DFT results

formula & space group & case & method & formation energy [eV/atom] & experiment \\
\hline
TbRu₂P & #62 & - & r2SCAN meta-GGA & -0.75 & - \\
CaNb$_{4}$O$_{11}$ & #182 & - & r2SCAN meta-GGA & -3.02 & - \\
Ta2WPt & P4/nmm & - & r2SCAN meta-GGA & -0.37 & - \\
Sr$_{2}$LaIn$_{4}$B$_{4}$N$_{4}$ & #187 & - & r2SCAN meta-GGA & -0.93 & - \\
Co$_{3}$Cu$_{5}$C & #164 & non-spin-polarized & r2SCAN meta-GGA & 0.28 & - \\
hafnium zirconate & #14 & - & r2SCAN meta-GGA & -3.72 & - \\
Cs$_{3}$KLi$_{2}$(PO$_{4}$)$_{2}$ & #1 & - & r2SCAN meta-GGA & -2.42 & - \\
Tl$_{4}$TiO$_{4}$ & #88 & - & r2SCAN+rVV10 & -1.55 & - \\
ZnAl$_{4}$Se$_{3}$ & #31 & - & r2SCAN+rVV10 & -0.35 & - \\
Pd$_{3}$Ti$_{2}$Ta$_{2}$O$_{12}$ & #12 & - & r2SCAN+U & -2.31 & - \\
TlAg$_{47}$S$_{24}$ & #38 & - & r2SCANh & -0.16 & - \\
2H-tantalum(IV) selenide & - & - & vdW-DF-cx & -0.82 & - \\
Ba3SnGe3Se & C2/m & - & r2SCAN meta-GGA & -1.08 & - \\
HfTi2Nb2C4As & R-3m & - & r2SCAN meta-GGA & -0.88 & - \\
CsRh$_{2}$In$_{2}$ & #129 & - & r2SCAN+rVV10 & -0.19 & - \\
KScF4 & Cmcm & - & r2SCAN meta-GGA & -3.91 & - \\
Zr$_{2}$Ni$_{3}$Si & #194 & - & r2SCAN meta-GGA & -0.64 & - \\
Ag$_{5}$Bi$_{4}$Se$_{4}$S$_{5}$ & #139 & - & r2SCAN+rVV10 & -0.27 & - \\
CdIn$_{4}$P$_{4}$Se & #160 & - & r2SCAN+rVV10 & -0.42 & - \\
Rh$_{4}$Pd$_{2}$Pt & #166 & - & r2SCAN meta-GGA & 0.02 & - \\
HgZn$_{3}$S$_{4}$ & #31 & - & r2SCAN meta-GGA & -0.78 & - \\
Ag$_{7}$MgBeAl$_{7}$Te$_{16}$ & #3 & - & HSEsol & -0.48 & - \\
Fe9Al2B9 & Cmcm & - & r2SCAN meta-GGA & -0.29 & - \\
PbCu2O4 & I41/a & - & r2SCAN+U & -0.91 & - \\
hafnium(III) nitride & #194 & - & r2SCAN meta-GGA & -1.89 & HfN (B1, Fm-3m): formation enthalpy -88.2 kcal/mol (298 K) \\
InAl$_{7}$N$_{8}$ & #8 & - & r2SCAN meta-GGA & -1.39 & - \\
Co$_{4}$AgSb$_{12}$ & #204 & - & r2SCAN meta-GGA & -0.06 & - \\
KBaBi$_{6}$ & #225 & - & r2SCAN meta-GGA & -0.32 & - \\
RuTaO$_{4}$ & #18 & - & r2SCAN meta-GGA & -2.19 & - \\
K$_{3}$WAsSe$_{3}$ & #62 & - & r2SCAN meta-GGA & -0.93 & - \\
potassium-intercalated graphite (KC$_{8}$) & - & - & r2SCAN+rVV10 & -0.04 & formation enthalpy -32.1 kJ/mol \\
CaSnTe$_{2}$ & #123 & - & HSE06+D3 & -1.11 & - \\